{"compound": "HfWB2", "space_group": "Amm2", "method": "r2SCAN", "total EPC strength λ": 0.192, "electronic MFP λe (T = 300 K) [nm]": 18.67}
{"compound": "TaTiGe2Si2", "space_group": "C2/m", "method": "r2SCAN", "total EPC strength λ": 0.457, "electronic MFP λe (T = 300 K) [nm]": 6.577}
{"compound": "TiMo7", "space_group": "Im-3m", "method": "r2SCAN", "total EPC strength λ": 0.254, "electronic MFP λe (T = 300 K) [nm]": 17.42}
{"compound": "Sr2PdGe", "space_group": "Amm2", "system": "on the lattice of Ba2PdGe", "method": "r2SCAN", "total EPC strength λ": 0.661, "electronic MFP λe (T = 300 K) [nm]": 2.684}
{"compound": "Lu3SnC", "space_group": "Pm-3m", "method": "PBEsol", "total EPC strength λ": 0.239, "electronic MFP λe (T = 300 K) [nm]": 8.318}
{"compound": "dipalladium silicide", "space_group": "Immm", "method": "r2SCAN", "total EPC strength λ": 0.335, "electronic MFP λe (T = 300 K) [nm]": 12.46}
{"compound": "Nb2MoAl", "space_group": "Ama2", "system": "on the lattice of W2MoAl", "method": "PBEsol", "remark": "doubtful", "total EPC strength λ": 1.146, "electronic MFP λe (T = 300 K) [nm]": 1.422}
{"compound": "Ta2RuAl", "space_group": "Immm", "system": "on the lattice of Mo2RuAl", "method": "r2SCAN", "total EPC strength λ": 0.459, "electronic MFP λe (T = 300 K) [nm]": 6.788}
{"compound": "La2InSi2", "space_group": "Immm", "method": "r2SCAN", "total EPC strength λ": 0.502, "electronic MFP λe (T = 300 K) [nm]": 5.040}
{"compound": "MgAg3", "space_group": "Pmmm", "method": "r2SCAN", "total EPC strength λ": 0.209, "electronic MFP λe (T = 300 K) [nm]": 27.62}
{"compound": "LaZnAl", "space_group": "Ima2", "method": "PBEsol", "remark": "doubtful", "total EPC strength λ": 0.266, "electronic MFP λe (T = 300 K) [nm]": 7.920}
{"compound": "MgYCu2", "space_group": "Fm-3m", "method": "PBEsol", "remark": "doubtful: two programs disagree under PBEsol", "total EPC strength λ": 0.707}